Computed values

[r2SCAN with HSE06 band edges] scheelite-type CaMoO4 [I41/a], interstitial H, in the growth that favours it most: ΔHf (EF = E_VBM + Eg/2) = 0.56 eV
[r2SCAN with HSE06 band edges] Zn₄O(AsO₄)₂ [P2₁/c], zinc vacancy, Wyck. 4e, frac. coords [0.29, 0.74, 0.96]: (1−/2−) charge transition level above the VBM = 1.65 eV, (1−/2−) charge transition level below the CBM = 2.15 eV
[HSE06] La₂MgZnS₅ [Cmc2₁], (010) slab, S termination above S, from the bulk band edges: IP = 6.55 eV
[r2SCAN with HSE06 band edges] ε-Ag2V4O11 [C2/m], O vacancy, site 4i at 0.18 0 0.02 (remark: further charges may be stable): N_unpaired (q = +2) = 0.00, N_unpaired (q = +1) = 1